DFT results

We ran r²SCAN+rVV10 on SrCa8Sb6 in R-3 and found that its computed band gap is 1.30 eV.